DFT results

| formula | space group | system | method | result |
|---|---|---|---|---|
| monoclinic HfO2 | P21/c | interstitial H, charge +1 | PBEsol | distance from H to O (the nearest O) 1.00 Å; stretching force constant between H and O (the nearest O) 35.6 eV/Å²; distance from H to O (the 2nd nearest O) 1.86 Å; stretching force constant between H and O (the 2nd nearest O) -1.1 eV/Å²; distance from H to O (the 3rd nearest O) 2.24 Å; stretching force constant between H and O (the 3rd nearest O) -0.6 eV/Å² |
| corundum-type Ga2O3 | - | interstitial H atom (H(i)), charge state +1 | PBEsol | distance from H to O (the nearest O) 1.02 Å; stretching force constant between H and O (the nearest O) 29.7 eV/Å²; distance from H to O (the 2nd nearest O) 1.69 Å; stretching force constant between H and O (the 2nd nearest O) -2.2 eV/Å²; distance from H to Ga (the nearest Ga) 2.08 Å; stretching force constant between H and Ga (the nearest Ga) 3.3 eV/Å² |